one Se atom on free-standing graphene with a four-atom hole (one C and its three neighbours) / r2SCAN+rVV10 (remark: r2SCAN+rVV10 missed the one such barrier measured; bonds of the sheet break open) / transition-state energy for permeation relative to the free atom: -3.34 eV